DFT results

## beta-tin-type InSb (I-4m2)
revPBE results
theoretical band-gap energy: 0.0 eV
lab value: InSb (sphalerite, F-43m): band gap 0.17 eV (300 K, direct)